Crystal & Symmetry & Case & Method & Remark & Mean electron mass [electron masses] \\
\hline
C4H12F4O2Se2Sn2 & P-1 & pressurized to 2 GPa & HSE06+D3(BJ) & - & 1.29 \\
zinc-blende GeSi & - & - & GFN1-xTB (tight binding) & - & 0.31 \\
C12H4F4Cl2O2 & P-1 & - & r2SCAN+D3(BJ) & doubtful & 2.54 \\
PdS5 & C2/m & - & TM & - & 0.32 \\
Li2MgS4Si & I-42m & - & r2SCAN-L & - & 0.54 \\
In3GaSe3S & Cm & -1% biaxial strain in the (100) plane & rev-vdW-DF2 & - & 0.10 \\
MoS4Sr & I41/amd & biaxially strained by +4.5% in the (001) plane & DFT-HSE06 & - & 0.66 \\
PbRb2Se2 & Ibam & - & DFT-HSE06 & - & 1.14 \\
BePbN2 & I-42d & - & DFT-r2SCAN & - & 0.10 \\
C34H22S4 & C2/m & at 1 GPa & r2SCAN+D3(BJ) & - & 1.66 \\
TiRuAl2 & F-43m & +1.5% biaxial strain in the (111) plane & GLLB-SC & - & 0.45 \\
C10H4Br4N2 & Cc & pressurized to 2 GPa & r2SCAN+D3(BJ) & - & 2.51 \\
In2PbCl2Br2 & C2/m & +2.4% biaxial strain in the (001) plane, other dimensions held & r2SCAN+rVV10 & - & 0.60 \\
Cl6KNaSr2 & R3 & +2.25% uniaxial strain parallel to [11-20] & PBEsol+D3(BJ) & - & 0.43 \\
CuMgRbS2 & Cmme & - & TM & doubtful & 0.40 \\
Cs2PdS2 & Cmc21 & - & DFT-PBEsol & - & 0.95 \\
TlNO2 (thallium nitrite) & P3121 & biaxially strained by +1.2% in the (0001) plane & SG4 & - & 1.10 \\
H4MnP3NS6 & R3 & - & DFT-r2SCAN & doubtful & 1.36 \\
Se4TeZr & C2/m & +3% biaxial strain in (100), no Poisson relaxation & HSE06+D3 & - & 0.16 \\
Hf4N2O5 & I4cm & - & DFT-HSE06 & - & 0.78 \\
C7H6Cl4N2O2 & Cc & - & HSE06+D3 & - & 3.72 \\
Ga8S3Se5 & P3m1 & - & DFT (LDA) & - & 0.17 \\
Ba3O4Pb & Cmmm & - & DFT-PBEsol & doubtful & 0.66 \\
Hg6TeS3Se2 & - & sheet, +2.4% biaxial strain in its plane & SCAN & - & 0.22 \\